Compound	Space group	Method	Interband part of Im ε(ω) at a photon energy of 3 eV	Interband part of Im ε(ω) at a photon energy of 5 eV
Ga$_4$Ag$_2$La$_3$	C2/m, no. 12	r2SCAN	12	8.0